Calculated properties

At the HSE06 level, carbon at the aluminum position next to calcium at the aluminum position in corundum (alumina) (charge +1, spin 1/2, about C1 symmetry, nucleus: Al with 6 O at 1.84 to 1.97 Å, 3.85 Å from the atom with the most spin) (remark: a lower, rearranged state exists; the isotropic part lacks core polarization) shows a ²⁷Al Fermi contact coupling A$_{iso}$ of 11.1 MHz and an axial part b of the aluminum-27 hyperfine interaction (A∥ = A$_{iso}$ + 2b) of 3.61 MHz.
According to r2SCAN on HSE06 geometries, magnesium at the aluminum position next to magnesium at the aluminum position in wurtzite aluminum nitride (charge 0, spin 1, about Cs symmetry, nucleus: Al with 4 N at 1.86 to 1.90 Å, 1.87 Å from the atom with the most spin, mean of 2 alike) (remark: the isotropic part lacks core polarization) has a ²⁷Al Fermi contact coupling A$_{iso}$ of -12.6 MHz and an axial part b of the aluminum-27 hyperfine interaction (A∥ = A$_{iso}$ + 2b) of 0.28 MHz.